Simulation summary

| Formula | Case | Theory | Remark | Result |
|---|---|---|---|---|
| the gas-phase oxidative addition Rh(hfac)(CO) + HCl → RhH(hfac)Cl(CO) | hfac: hexafluoroacetylacetonate | ωB97X-D3(BJ) | - | singlet TS entropy with respect to the isolated reactants (step 2 of 2, 298 K, 1 bar) -146.2 J/(mol K); ZPE contribution to ΔH‡ referenced to infinitely separated reactants (singlet channel, step 2 of 2) 1.3 kJ/mol |
| gas-phase reaction RuCp2 + Si(OH)(OSiH3)3 → RuCp(OH) + Si(OSiH3)3(cyclo[CHCHCHCHCH]) | second reactant: a molecular model of a lone silanol; surface modeled: silica | ωB97X-D3(BJ) | another of the model's groups binds in the highest saddle, which may lie too low | singlet TS entropy with respect to the isolated reactants (step 1 of 2, 298 K, 1 bar) -222.9 J/(mol K); ZPE contribution to ΔH‡ referenced to infinitely separated reactants (singlet channel, step 1 of 2) 4.6 kJ/mol |